Compound  System  Method  Remark  Result
the reaction Mo(CH3C(CH2)(CH3)N)((CH3)3CN)* → Mo((CH3)3CN)* + CH3C(CH2)(CH3)N* on Mo/N-terminated β-Mo2N(001)  -  r2SCAN+rVV10//rev-vdW-DF2  the same calculation in rev-vdW-DF2 missed its lab check; the program warned about an electronic state  transition-state energy relative to the adsorbed reactant 1.64 eV
the reaction SiH(CH3)2* → Si(CH3)2* + H* on W(110)  -  rev-vdW-DF2  this method missed its lab check  transition-state energy relative to the adsorbed reactant 0.14 eV
decomposition of surface-bound CCOH to surface-bound CCO and hydrogen adatom on Rh(211)  -  RPBE//rev-vdW-DF2  -  transition-state energy relative to the adsorbed reactant 1.22 eV
surface reaction SiCl4_ad → SiCl3_ad + Cl_ad on Si-terminated MoSi2(112) (tetragonal phase) in the presence of 7.3 coadsorbed N per nm²  supercell area of 1.24 nm²  r2SCAN+rVV10//rev-vdW-DF2  the same calculation in rev-vdW-DF2 missed its lab check on clean surfaces' barriers; the surface itself rearranges; the layer has a lower arrangement that the search missed; may include a further rebuilding of the surface  transition-state energy relative to the adsorbed reactant 0.94 eV
the reaction Al(CH3)3Cl* → Al(CH3)2Cl* + CH3* on Ru(0001)  -  optB88-vdW//rev-vdW-DF2  the same calculation in rev-vdW-DF2 missed its lab check; a bond is so stretched that an adsorbate may be little more than its pieces; the path may not begin at the reactant's pose; only an estimate, as no saddle converged; further bonds break past the saddle  transition-state energy relative to the adsorbed reactant 1.23 eV
formation of SiI2* and iPr-AMD* from SiI2N(C(CH3)(NCH(CH3)2))(CH(CH3)2)* on δ-Ni2Si(100) terminated by nickel (unit cell edges b < a < c)  iPr-amd: N,N'-diisopropylacetamidinate  optB88-vdW//rev-vdW-DF2  the same calculation in rev-vdW-DF2 missed its lab check  transition-state energy relative to the adsorbed reactant 0.46 eV
reaction Zn(iPr-amd)* → Zn* + iPr-amd* on Cu(111)  iPr-amd: N,N'-diisopropylacetamidinate  rev-vdW-DF2  this method missed its lab check; the saddle has no imaginary mode on a rigid slab  transition-state energy relative to the adsorbed reactant 0.49 eV
the reaction Al(CH3)I2* → Al(CH3)I* + I* on Mo(110)  -  optB88-vdW//rev-vdW-DF2  the same calculation in rev-vdW-DF2 missed its lab check; a bond is so stretched that an adsorbate may be little more than its pieces; a pose with a barely broken bond is lower; the path may not begin at the reactant's pose  transition-state energy relative to the adsorbed reactant 3.08 eV
H–O bond cleavage in adsorbed OH, leaving H* and O*, on IrAl(110) with mixed Al/Ir termination  -  r2SCAN+rVV10//rev-vdW-DF2  the same calculation in rev-vdW-DF2 missed its lab check  transition-state energy relative to the adsorbed reactant 0.96 eV
Al(CH3CH(CH2)CH3)2(acac)* → Al(CH3CH(CH2)CH3)(acac)* + CH3CH(CH2)CH3* on the Al/Co-terminated CoAl(110) surface  acac: acetylacetonate  r2SCAN+rVV10//rev-vdW-DF2  the same calculation in rev-vdW-DF2 missed its lab check; the program warned about an electronic state; an earlier saddle may be higher; the slab's lower magnetic state isn't used  transition-state energy relative to the adsorbed reactant 0.71 eV; saddle-point energy with respect to the gaseous reactant -1.65 eV
reaction Ta(N(CH3)2)(NH)* → Ta(N(CH3)2)* + NH* on N-terminated ε-TaN(10-11)  -  optB88-vdW//rev-vdW-DF2  the same calculation in rev-vdW-DF2 missed its lab check; the saddle has no imaginary mode on a rigid slab  transition-state energy relative to the adsorbed reactant 0.81 eV
the reaction CH2NHC* → CHNHC* + H* on Ni(111)  -  r2SCAN+rVV10//rev-vdW-DF2  the same calculation in rev-vdW-DF2 missed its lab check  transition-state energy relative to the adsorbed reactant 0.75 eV
the reaction AlH(CH3)2* → AlH(CH3)* + CH3* on Al-terminated Al3Ta(110)  -  optB88-vdW//rev-vdW-DF2  the same calculation in rev-vdW-DF2 missed its lab check  transition-state energy relative to the adsorbed reactant 0.53 eV; saddle-point energy with respect to the gaseous reactant -1.12 eV
splitting of surface-bound Si2H6 into 2 surface-bound SiH3 fragments on silicon-terminated NbSi2(10-12)  -  optB88-vdW//rev-vdW-DF2  the same calculation in rev-vdW-DF2 missed its lab check; it probably has a faster way to split; the saddle is mainly another motion than the bond's breaking  transition-state energy relative to the adsorbed reactant 0.29 eV; saddle-point energy with respect to the gaseous reactant -0.53 eV
reaction Mo(CH3C(CH2)(CH3)N)((CH3)3CN)(N(CH3)2)2* → Mo((CH3)3CN)(N(CH3)2)2* + CH3C(CH2)(CH3)N* on Si-terminated Mo3Si(110)  -  optB88-vdW//rev-vdW-DF2  the same calculation in rev-vdW-DF2 missed its lab check  transition-state energy relative to the adsorbed reactant 1.32 eV
the reaction Al(CH2CHCH2)I2* → Al(CH2CHCH2)I* + I* on Al/Ni-terminated NiAl(110)  -  rev-vdW-DF2  this method missed its lab check; a bond is so stretched that an adsorbate may be little more than its pieces  transition-state energy relative to the adsorbed reactant 0.15 eV
SiFI* -> SiF* + I* on PtSi(011) with Si termination, in the b < a < c setting  -  RPBE//rev-vdW-DF2  -  transition-state energy relative to the adsorbed reactant 0.08 eV
the reaction Zn(C2H5)Cl* → Zn(C2H5)* + Cl* on Ir(111)  -  r2SCAN+rVV10//rev-vdW-DF2  the same calculation in rev-vdW-DF2 missed its lab check; a bond is so stretched that an adsorbate may be little more than its pieces  transition-state energy relative to the adsorbed reactant 0.06 eV
the reaction NO* → N* + O* on Si-terminated C49-TiSi2(021) (axes a < c < b)  -  RPBE//rev-vdW-DF2  the surface itself rearranges  transition-state energy relative to the adsorbed reactant 0.08 eV
reaction Al(CH3CH(CH2)CH3)2(Me-amd)* → Al(CH3CH(CH2)CH3)(Me-amd)* + CH3CH(CH2)CH3* on Al-terminated θ-CuAl2(001)  Me-amd: N,N'-dimethylacetamidinate  r2SCAN+rVV10//rev-vdW-DF2  the same calculation in rev-vdW-DF2 missed its lab check  transition-state energy relative to the adsorbed reactant 0.69 eV; saddle-point energy with respect to the gaseous reactant -1.42 eV
C2H2(ads) → CHC(ads) + H(ads) on Si-terminated tetragonal WSi2(112)  -  optB88-vdW//rev-vdW-DF2  the same calculation in rev-vdW-DF2 missed its lab check  transition-state energy relative to the adsorbed reactant 0.91 eV; saddle-point energy with respect to the gaseous reactant -1.26 eV
reaction C6H6* → cyclo[CCHCHCHCHCH]* + H* on Ru/Si-terminated CsCl-type RuSi(110)  -  rev-vdW-DF2  this method missed its lab check; the barrier may be too low, as DFT didn't follow the whole path  transition-state energy relative to the adsorbed reactant 1.12 eV; saddle-point energy with respect to the gaseous reactant 0.38 eV
the reaction SiCl3* → SiCl2* + Cl* on Ni/Si-terminated NiSi(111)  -  optB88-vdW//rev-vdW-DF2  the same calculation in rev-vdW-DF2 missed its lab check  transition-state energy relative to the adsorbed reactant 0.21 eV
the reaction Al(N(CH3)2)3* → Al(N(CH3)2)2* + N(CH3)2* on Al-terminated γ-TiAl(110)  -  rev-vdW-DF2  this method missed its lab check  transition-state energy relative to the adsorbed reactant 0.60 eV; saddle-point energy with respect to the gaseous reactant -2.11 eV
dissociation of adsorbed SiH3 to adsorbed SiH2 and H on Sc/Si-terminated ScSi(010) (unit cell with c < a < b)  -  r2SCAN+rVV10//rev-vdW-DF2  the same calculation in rev-vdW-DF2 missed its lab check  transition-state energy relative to the adsorbed reactant 0.24 eV
ligand dissociation step Ti(cyclo[CCHCHCHCH])(ad) → cyclo[CCHCHCHCH](ad) + Ti(ad) on the Al-terminated (110) facet of Al3Ti  -  rev-vdW-DF2  this method missed its lab check  transition-state energy relative to the adsorbed reactant 2.01 eV
decomposition of surface-bound cyclo[CH(SiI3)CHCHCHCH] to surface cyclopentadienyl and surface SiI3 on CoSi2(111) terminated by Si  -  RPBE//rev-vdW-DF2  the reactant is unbound in this method, so this means little  transition-state energy relative to the adsorbed reactant 1.09 eV
Al–amidinate cleavage in adsorbed [MeC(NMe)2]AlCl yielding surface-bound AlCl and MeC(NMe)2 fragments on Al/Rh-terminated RhAl(110)  Me-amd: N,N'-dimethylacetamidinate  optB88-vdW//rev-vdW-DF2  the same calculation in rev-vdW-DF2 missed its lab check  transition-state energy relative to the adsorbed reactant 0.37 eV
splitting of chemisorbed Ni(CH2CHCH2)2 into adsorbed Ni(CH2CHCH2)(CH2CCH2) and a hydrogen adatom on Si-terminated NiSi2(111)  -  RPBE//rev-vdW-DF2  the barrier may be too low, as DFT didn't follow the whole path  transition-state energy relative to the adsorbed reactant 1.41 eV; saddle-point energy with respect to the gaseous reactant -0.11 eV
CH3OH_ad → CH2OH_ad + H_ad on RhSi(011) (MnP-type, Si-terminated, axes b < a < c)  -  r2SCAN+rVV10//rev-vdW-DF2  the same calculation in rev-vdW-DF2 missed its lab check  transition-state energy relative to the adsorbed reactant 1.49 eV; saddle-point energy with respect to the gaseous reactant 0.45 eV